Computed values

Q: What does r²SCAN+U give for monoclinic LiNd3YbNiO8 [C2]?
A: The D_calc is 7.20 g/cm³ and the signed distance to the hull of all other phases (positive above) is 61 meV/atom.

Q: What does r²SCAN give for Li7N2Cl [Cmcm]?
A: The D_calc is 1.69 g/cm³, the signed distance to the hull of all other phases (positive above) is 26 meV/atom and the crystal binding energy relative to isolated atoms is 2.95 eV atom⁻¹.

Task: estimate the PBE result for Hf3W2Si3 [P63/mcm].
Answer: D_calc 12.25 g/cm³, signed distance to the hull of all other phases (positive above) 63 meV/atom, crystal binding energy relative to isolated atoms 6.81 eV atom⁻¹ and N(EF) 0.37 per eV per atom

Task: estimate the PBE result for cubic Sc4Ni5Bi4 intermetallic [P-43m].
Answer: D_calc 8.66 g/cm³, signed distance to the hull of all other phases (positive above) 88 meV/atom, crystal binding energy relative to isolated atoms 4.38 eV atom⁻¹ and N(EF) 0.38 per eV per atom

Task: estimate the r²SCAN result for cubic titanium phosphide (Ti3P) [Pm-3n].
Answer: D_calc 4.92 g/cm³, signed distance to the hull of all other phases (positive above) 313 meV/atom, crystal binding energy relative to isolated atoms 4.97 eV atom⁻¹ and N(EF) 1.39 per eV per atom
As measured, Ti3P (P42/n) has a density of 4.64 g/cm³ (X-ray).

Task: estimate the r²SCAN result for hexagonal nickel tantalum sulfide (NiTa3S6) [P6_3/mcm].
Answer: D_calc 7.61 g/cm³, signed distance to the hull of all other phases (positive above) -10 meV/atom, crystal binding energy relative to isolated atoms 5.78 eV atom⁻¹ and N(EF) 0.25 per eV per atom

Q: What does r²SCAN give for cubic MnIrSn intermetallic [F-43m]?
A: The D_calc is 10.52 g/cm³, the crystal binding energy relative to isolated atoms is 4.87 eV atom⁻¹ and the N(EF) is 0.42 per eV per atom.

Q: What does r²SCAN give for Y2TaReN6 [R3]?
A: The D_calc is 8.47 g/cm³, the signed distance to the hull of all other phases (positive above) is 25 meV/atom and the crystal binding energy relative to isolated atoms is 6.41 eV atom⁻¹.

Q: What does r²SCAN give for MgMn3C [P4mm]?
A: The D_calc is 4.99 g/cm³, the signed distance to the hull of all other phases (positive above) is 6 meV/atom, the crystal binding energy relative to isolated atoms is 3.86 eV atom⁻¹ and the N(EF) is 0.34 per eV per atom.

Task: estimate the PBE result for monoclinic SbB3O6 [Cc].
Answer: D_calc 1.68 g/cm³, signed distance to the hull of all other phases (positive above) 15 meV/atom and crystal binding energy relative to isolated atoms 6.13 eV atom⁻¹

Task: estimate the r²SCAN+U result for monoclinic terbium manganese tungsten oxide (TbMnWO6) [P2_1/c].
Answer: D_calc 7.78 g/cm³ and signed distance to the hull of all other phases (positive above) 44 meV/atom

Q: What does PBE give for orthorhombic AlOF [Pmmn]?
A: The D_calc is 2.95 g/cm³, the signed distance to the hull of all other phases (positive above) is 42 meV/atom and the crystal binding energy relative to isolated atoms is 5.75 eV atom⁻¹.

Task: estimate the r²SCAN+rVV10 result for rhombohedral cesium ruthenium iodide (Cs3Ru2I9) [R3m].
Answer: D_calc 5.29 g/cm³, signed distance to the hull of all other phases (positive above) 13 meV/atom and crystal binding energy relative to isolated atoms 2.90 eV atom⁻¹

Task: estimate the r²SCAN result for cubic LuCu6O8Cl [Fm-3m].
Answer: D_calc 6.26 g/cm³, signed distance to the hull of all other phases (positive above) -42 meV/atom, crystal binding energy relative to isolated atoms 4.52 eV atom⁻¹ and N(EF) 0.12 per eV per atom

Task: estimate the r²SCAN result for cubic hafnium iridium germanide (Hf4Ir7Ge6) [Im-3m].
Answer: D_calc 15.28 g/cm³, signed distance to the hull of all other phases (positive above) -39 meV/atom, crystal binding energy relative to isolated atoms 6.59 eV atom⁻¹ and N(EF) 0.19 per eV per atom

Task: estimate the r²SCAN result for tetragonal Na4HgCd2Zn intermetallic [P-4m2] (without spin polarization).
Answer: D_calc 5.32 g/cm³, crystal binding energy relative to isolated atoms 1.13 eV atom⁻¹ and N(EF) 0.39 per eV per atom

Q: What does r²SCAN give for La2CBr2 [R-3m]?
A: The D_calc is 5.10 g/cm³ and the crystal binding energy relative to isolated atoms is 5.03 eV atom⁻¹.

Task: estimate the r²SCAN result for monoclinic lanthanum manganese vanadium oxide (La2MnVO6) [P2_1/c].
Answer: D_calc 6.46 g/cm³, signed distance to the hull of all other phases (positive above) 18 meV/atom and crystal binding energy relative to isolated atoms 6.41 eV atom⁻¹

Q: What does r²SCAN give for tetragonal strontium lanthanum iron nitride (SrLa3FeN4) [P4/nmm]?
A: The D_calc is 6.20 g/cm³, the signed distance to the hull of all other phases (positive above) is 27 meV/atom, the crystal binding energy relative to isolated atoms is 5.35 eV atom⁻¹ and the N(EF) is 0.16 per eV per atom.

Q: What does PBE give for rhombohedral barium strontium telluride (BaSrTe2) [R-3m]?
A: The D_calc is 4.87 g/cm³, the signed distance to the hull of all other phases (positive above) is 6 meV/atom and the crystal binding energy relative to isolated atoms is 3.86 eV atom⁻¹.

Q: What does r²SCAN give for tetragonal Ca2Cu4Si3P [P4mm]?
A: The D_calc is 4.72 g/cm³, the signed distance to the hull of all other phases (positive above) is 15 meV/atom, the crystal binding energy relative to isolated atoms is 4.23 eV atom⁻¹ and the N(EF) is 0.26 per eV per atom.

Q: What does r²SCAN+U give for triclinic silver vanadium fluoride (AgVF7) [P-1]?
A: The D_calc is 3.59 g/cm³.

Task: estimate the r²SCAN result for 5H-CaAlSi.
Answer: D_calc 2.37 g/cm³, signed distance to the hull of all other phases (positive above) -3 meV/atom, crystal binding energy relative to isolated atoms 3.89 eV atom⁻¹ and N(EF) 0.36 per eV per atom

Q: What does r²SCAN give for monoclinic sodium osmium chloride (NaOs2Cl6) [C2/m]?
A: The D_calc is 5.11 g/cm³, the signed distance to the hull of all other phases (positive above) is 180 meV/atom and the crystal binding energy relative to isolated atoms is 3.51 eV atom⁻¹.

Task: estimate the r²SCAN result for tetragonal lithium zinc oxide (Li2ZnO2) [I4_1/acd].
Answer: D_calc 3.99 g/cm³, signed distance to the hull of all other phases (positive above) 353 meV/atom and crystal binding energy relative to isolated atoms 3.57 eV atom⁻¹

Q: What does r²SCAN give for monoclinic lanthanum lutetium fluoride (LaLuF6) [P2_1/m]?
A: The D_calc is 6.89 g/cm³ and the crystal binding energy relative to isolated atoms is 6.12 eV atom⁻¹.

Task: estimate the r²SCAN result for MnSb2O4 [P42/mbc].
Answer: D_calc 5.27 g/cm³, signed distance to the hull of all other phases (positive above) 9 meV/atom and crystal binding energy relative to isolated atoms 4.39 eV atom⁻¹
Measurements on MnSb2O4 (P42/mbc) find a density of 5.31 g/cm³ (Pb3O4 type, X-ray density).

Q: What does r²SCAN+U give for Li2Mn(O2)(PO4) [P42/m]?
A: The D_calc is 3.12 g/cm³ and the signed distance to the hull of all other phases (positive above) is 211 meV/atom.

Task: estimate the r²SCAN result for tetragonal lutetium nickel beryllium silicide (LuNiBe2Si) [I4mm].
Answer: D_calc 6.96 g/cm³, signed distance to the hull of all other phases (positive above) 163 meV/atom, crystal binding energy relative to isolated atoms 4.66 eV atom⁻¹ and N(EF) 0.37 per eV per atom

Task: estimate the r²SCAN result for orthorhombic scandium titanium beryllium carbide (ScTi2BeC4) [Immm].
Answer: D_calc 4.21 g/cm³, signed distance to the hull of all other phases (positive above) 180 meV/atom, crystal binding energy relative to isolated atoms 6.48 eV atom⁻¹ and N(EF) 0.34 per eV per atom

Q: What does r²SCAN+rVV10 give for rhombohedral Pb4GeTe5 [R-3m]?
A: The D_calc is 7.86 g/cm³, the signed distance to the hull of all other phases (positive above) is 26 meV/atom and the crystal binding energy relative to isolated atoms is 3.28 eV atom⁻¹.

Task: estimate the rev-vdW-DF2 result for monoclinic CsAs4O6F [Pm].
Answer: D_calc 3.80 g/cm³ and signed distance to the hull of all other phases (positive above) 92 meV/atom